Calculations on the gas-phase ion-pair formation e⁻ + Ti(iPr)Cl3 → Ti(iPr)Cl2⁺ + Cl⁻ + e⁻ with r²SCAN-D4//ωB97X-D3(BJ) (remark: not checked against measurements) yield a thermochemical threshold energy at 0 K of 8.15 eV. Calculations on the gas-phase dissociative electron attachment e⁻ + ZnF(acac) → Zn(acac) + F⁻ (acac: acetylacetonato) with B2GP-PLYP-D3(BJ)//ωB97X-D3(BJ) (remark: not checked against measurements) yield a thermochemical threshold energy at 0 K of 1.94 eV. With ωB97M-V//ωB97X-D3(BJ), we obtain for the gas-phase dissociative ionization e⁻ + Mo(PhEt)(CO) → Mo(CO) + PhEt⁺ + 2 e⁻ (PhEt: ethylbenzene) (remark: not checked against measurements; the double hybrid and the other functionals disagree) a thermochemical threshold energy at 0 K of 11.37 eV. Calculations on the formation of the SiHBr2⁺/Cl⁻ ion pair in electron collisions with free SiHClBr2 molecules with ωB97M-V//ωB97X-D3(BJ) (remark: not checked against measurements) yield a thermochemical threshold energy at 0 K of 8.64 eV.